First-principles data

We ran MACE-MPA-0 (machine-learned potential) on monoclinic ordered Ga₀.₅Al₀.₅InO₃ in Cm and found that its bulk modulus K is 145 GPa.

We ran vdW-DF-cx on a (0001) film of Ti (about 12 Å thick, with Ta for the outermost Ti) and found that its density of states N(E) averaged over approximately E_F ± 0.2 eV is 1.635 states/eV per atom.

We ran PBE0+D3(BJ)-ATM on a two-dimensional (2D) nanosheet of orthorhombic Cu₂O₄S in Fddd (2-layer stack) and found that its calculated bandgap is 4.09 eV.

When a sheet of MnZnCl4 in C2/m (1 layer) is calculated with rVV10, the electron effective mass m* is 0.91 m_0.

When hexagonal ordered Ta₀.₅Nb₀.₅N in P6̄m2 is calculated with PET-OMat-S (machine-learned potential), the average volume per atom is 11.0 A^3/atom.

When a Ge dopant on an As site (GeAs) (next to 1 Al and 3 Ga) in CuPt-ordered Ga₀.₅Al₀.₅As in R3m (on 1 of 14 sublattice sites) is calculated with PET-MAD-S 1.6 (machine-learned potential), the substitution energy E_sub is 1.45 eV.

When Ti substituting for V in SbVSe4 in P-6m2 (under +2% of biaxial strain in the (0001) plane (on the ordered crystal's own axes), 1 in 4) is calculated with rev-vdW-DF2 (remark: doubtful), the net magnetic moment of the simulation cell (spin only) is 3.353 μ_B.

We ran PBEsol on the (100) surface of TaNbC2 in C2/m (17.8 Å film) and found that its mean NN distance is 2.174 Å, its separation of the film's two opposite outermost atomic planes is 15.68 Å and its shortest interatomic distance is 2.075 Å.

When tetragonal ordered Ta₀.₅Nb₀.₅Ru in P4/mmm is calculated with r²SCAN, the density of states N(E) averaged over approximately E_F ± 0.2 eV is 0.815 states/eV per atom.

When HfTi2VO8 in Cmmm is calculated with PBEsol (remark: doubtful: the average over energy may be far from the value at the Fermi level itself, and can even change the other way), the density of states N(E) averaged over approximately E_F ± 0.4 eV is 0.275 states/eV per atom.

We ran PBEsol on the hexagonal ordered Hf₀.₂₅Zr₀.₇₅(112̄0) surface in P6̄m2 (4.8-Å-thick slab) and found that its calculated bandgap is 0.00 eV.

When the monoclinic K₂PbSiTe₄(010) surface in C2/m (10.5-Å-thick slab) is calculated with r²SCAN, the WF is 4.07 eV.

When Ga substituting for Si (site 1 of 2) in LuSi2NbO8 in I-4m2 (1 in 6) is calculated with HSE06 (remark: doubtful), the net magnetic moment of the simulation cell (spin only) is 1 μ_B.

We ran PBE on the orthorhombic Si₄TaTi(110) surface in F222 (8.3-Å-thick slab) and found that its mean NN distance is 2.526 Å, its separation of the film's two opposite outermost atomic planes is 7.311 Å and its shortest interatomic distance is 2.488 Å.

When a neutral missing O atom (VO) in ReO3-type O₃W (32-atom host supercell, W-rich regime) is calculated with PBEsol (remark: doubtful), the E_f is 0.61 eV.

We ran PET-OMAD-S+D3(BJ) (machine-learned potential) on luzonite-type In₀.₇₅Ga₀.₂₅As in P4̄3m and found that its average volume per atom is 26.0 A^3/atom.

We ran MACE-MPA-0 (machine-learned potential) on the (010) surface of ZnSiS3 in Cc (16.7 Å film) and found that its surface energy is 0.37 J m-2.

When the ilmenite-type LiNbO₃(0001) surface in R3̄ (4.7-Å-thick slab) is calculated with PBEsol, the calculated direct band gap is 4.089 eV. In the lab, bulk LiNbO3 (R3c) shows a smallest direct gap of 4.0 eV (single crystal, 298 K, direct transition).

When cubic AgPb₃ in Fm3̄m is calculated with LDA, the average volume per atom is 26.0 A^3/atom.

When the orthorhombic ordered Ge₀.₂₅Si₀.₇₅(010) surface in Imm2 (H-capped slab of thickness 19.2 Å) is calculated with revPBE, the ionisation energy is 4.38 eV.

We ran PBE on YIn2N3 in P-3m1 and found that its calculated width of the largest electronic gap close to E_F is 1.020 eV and its calculated energy of the lowest unoccupied state relative to the highest occupied state is 1.020 eV.

We ran PBE on the rhombohedral PbSSnTe(112̄0) surface in R3m (4.4-Å-thick slab) and found that its surface energy is 0.13 J m-2.

When trigonal Ga₆N₅P in P3m1 is calculated with LAK, the density of states N(E) averaged over approximately E_F ± 0.4 eV is 0.031 states/eV per atom.

We ran PBE+D3(BJ) on the rhombohedral AlGaO₃(112̄0) surface in R3c (9.7-Å-thick slab) (remark: doubtful: it includes the strain energy of another functional's geometry) and found that its surface energy is 2.15 J m-2.